Calculations on Ag_Hf in monoclinic HfO2 (P21/c) (spin-polarized, total moment 1 μB at charge state +2 and 0 μB at charge state +1, not the lowest-energy structure but a metastable one at charge state +1) with DD-r2SCAN (remark: the host also self-traps holes; such values missed their lab check) yield a vertical valence-band-to-defect transition energy, initial charge +2 of 1.95 eV.